* ErMg2La in Fm-3m: SevenNet-0 (machine-learned potential) enthalpy of formation -0.09 eV atom⁻¹